DFT results

| Compound | System | Theory | Remark | Transition level above valence band of Si0.75Ge0.25 (+1/0) [eV] |
|---|---|---|---|---|
| H_i near the SiO2/Si-strained Si0.75Ge0.25(001) interface | in the Si0.75Ge0.25, 6.8 Å from interface 2, relaxed at charge +1 with bonds to 1 Ge + 1 Si and at charge -1 with bonds to 1 Si | HISS | one site in one model; a metastable level in HSE06; the same calculation in HSE06 missed its lab check | 0.90 |